Computed values

We ran DFT (r2SCAN) on F on O's site in HfO2 [Pca21] (on the O site with 3 Hf neighbours at a mean 2.10 Å, net spin 1 μB at charge 0 and 0 μB at charge -1, in a metastable form at charge 0) (remark: one charge is never the lowest (negative U); from an extrapolated curve; such values missed their lab check) and found that its relaxation energy (charge -1, from the geometry of charge 0) is 0.81 eV and its Huang Rhys factor (charge -1, from the geometry of charge 0) is 30.